GaN(10-10), with one NH2 on each top Ga and one H on each top N, after replacing 1.0 NH2 per nm² by Br, 0.99 nm² cell by r²SCAN+rVV10 (remark: from a provisional projection) -> mean ICOHP of the intact back bonds to N before the modification (surface Ga bonded to 1 Br of the added atoms) -5.46 eV, mean ICOHP of the intact back bonds to N after the modification (surface Ga bonded to 1 Br of the added atoms) -5.72 eV